Computed values

| formula | space group | system | theory | average nearest-neighbor distance around Pd (CN = 6) [Å] | average nearest-neighbor distance around Pt (CN = 6) [Å] |
|---|---|---|---|---|---|
| PdPtSe₄ | P2₁/c | periodic 1/1 multilayer | PBEsol | 2.556 | 2.535 |